Mo3Mn [P4/mmm] was studied in DFT-r2SCAN, where its modulus of rigidity (G) equals 89 GPa and its modulus of elasticity in tension equals 233 GPa.
Ca2Gd2O5 [C2/m] was studied in DFT-r2SCAN, where its computed min. direct gap equals 4.33 eV.
Ga2RuO5 [C2/c] was studied in DFT-r2SCAN, where its atomic volume equals 9.9 Å^3/atom.
Within DFT-r2SCAN, FeCoCu2Be3 [I4mm] is found to have an atomic volume of 9.8 Å^3/atom.
Li3MnAl3O7 [R3m] was studied in DFT-HSE06, where its computed min. direct gap equals 3.25 eV, its theoretical density equals 3.74 g cm⁻³ and its decomposition energy (negative if stable) equals 52 meV/atom.
Within DFT-HSE06, La5P3Te [R3m] is found to have a magnetic moment of 0.00 μ_B/atom.
Na2HfS3 [C2/m] was studied in r2SCANh, where its computed min. direct gap equals 3.21 eV, its theoretical density equals 4.29 g cm⁻³ and its decomposition energy (negative if stable) equals -194 meV/atom.
The (010) surface of Co2Rh [Pnma] was studied in DFT-r2SCAN, where its specific surface energy equals 2.05 J/m2.